Simulation summary

formula, symmetry, theory, 555 nm reflectivity contrast between light polarizations [points]
LiCu2GaS4 (lithium copper gallium sulfide), I-4, DFT-r2SCAN, 2